DFT results

CdSb (space group #194) by PW91 → density of electronic states g(E) within roughly 0.2 eV on either side of the Fermi level 0.504 states/eV per atom, mean Fermi velocity ⟨vF⟩ 9.515 10⁵ m/s
SrLa2Fe2O7 (space group #107) by PBE+U → largest single-site spin moment (m_max) 4.190 μ_B
ZrSn3S8, two-dimensional crystal, +2.4% equibiaxial in-plane strain by rSCAN → ionization energy 7.17 eV
Ti3Ge (space group #223) by PET-OMat-S (machine-learned potential) (remark: without LO-TO splitting) → top zone-centre optical mode 313 cm-1